Calculated properties

Compound, Space group, Functional, Log moment slope with log volume, Hydrostatic bulk modulus [GPa]
Co2MnSe6 (cobalt manganese selenide), "C2/m, #12", r2SCAN+rVV10, 0.36, 43.0
Ti5Bi2, C2/m, r²SCAN, 4.94, 106
Y2Co2SnSiC, "Cm, #8", r²SCAN, 3.13, 110
Pd8Pt2Zn, C2/m, r²SCAN, 16.8, 193
Nb3WS6 (niobium tungsten sulfide), "P6322, #182", r²SCAN, 1.52, 117
Fe-Pt compound Fe13Pt3, "Amm2, #38", r²SCAN, 0.47, 191
Y-Co-Ni-Ga compound YCoNiGa2, "I-4m2, #119", r²SCAN, 1.71, 109
ScFeGe (scandium iron germanide), "I4/mmm, #139", r²SCAN, 0.78, 106